DFT results

## α-gallium(III) nitride, P_N–Mn_Ga center, charge +1, spin 3/2, about Cs symmetry, nucleus: Ga with 4 N at 1.93 to 1.95 Å, 3.29 Å from the atom with the most spin, mean of 2 alike
r2SCAN on HSE06 geometries results
remark: the isotropic part lacks core polarization; in a test radical the isotropic part was over 25% off the all-electron value
A_iso(⁶⁹Ga): 24.3 MHz
dipolar hyperfine coupling T(⁶⁹Ga) (A∥ = A_iso + 2T): 1.72 MHz

## adsorbed Pt monomer on compressively strained Rh(111) (1.5%, biaxial)
RPBE results
remark: not checked against measurements
adatom migration barrier for hopping in the most favourable direction: 0.175 eV

## F adsorbed on clean Ag(100), coverage 24.1 nm⁻², reaction 1/2 F2(g) → F(surface), in-plane supercell area: 1.33 nm2
RPBE//r2SCAN+rVV10 results
remark: r2SCAN+rVV10 missed its lab check; a rebuilt layer, which a real surface needn't reach
average reaction energy from zero to this coverage: -1.94 eV
incremental reaction energy, averaged from 18.1 per nm² up to this coverage: -1.65 eV

## Si3H8(ads) → SiH3SiH2(ads) + SiH3(ads) on NiSi2(111) (Si termination, Ni precoverage 15.6 nm⁻²), periodic surface cell of 1.15 square nanometres
rev-vdW-DF2 results
remark: not checked against measurements; an adsorbate has partly split; it may split as it lands
energy of reaction with all species adsorbed separately: -1.02 eV

## gas-phase dissociative ionization e⁻ + Hf(iPr)(NMe2)3 → Hf(iPr)(NMe2)2⁺ (rearranged) + NMe2 + 2 e⁻
r2SCAN-D4//ωB97X-D3(BJ) results
remark: not checked against measurements
E_th (thermochemical, 0 K): 9.28 eV

## cubic scandium(III) oxide in Ia-3, Ni_Sc center, 8a site, CN = 6 (O), d_avg = 2.12 Å
r²SCAN results
nearest-neighbor Ni-O distance (charge state +1): 1.93 Å
magnitude of the Ni displacement from its lattice site for defect charge +1: 0.00 Å
nearest-neighbor Ni-O distance (charge state -3): 1.85 Å
magnitude of the Ni displacement from its lattice site for defect charge -3: 1.22 Å

## BF3 adsorbed on bare rutile SnO2(110), coverage 0.78 per nm², intact
r2SCAN+rVV10 results
remark: at best metastable, as a reacted form is lower in r2SCAN+rVV10
adsorbate net charge from Bader analysis: 0.02 e
ΔE_vac on adsorption: 0.23 eV

## HfO2 on (001)-oriented Si, Si atom (bonded to 1 O at 1.60 Å and 3 Si at 2.33 to 2.53 Å; bonded to the added O; 0.5 Å into the Si from the interface) at a Si dangling bond (backed by three Si) with added O (charge -1; 0.1 Å into the amorphous HfO2 from the interface) in a stack
HSE06 ΔSCF results
remark: atoms' shifts narrowly missed their lab check; one small model of the interface; the frozen core made Si's shifts 12% too large in test molecules
Si 2p XPS chemical shift from the mean binding energy inside the defect-free silicon: 0.35 eV